Simulation summary

WF6(ads) on bare monoclinic-phase WO3(001), undissociated, 0.92 molecules/nm² / r2SCAN+rVV10 / d_min(F_ads-W_surf): 2.43 angstrom / largest W-F bond length change upon adsorption: 0.053 angstrom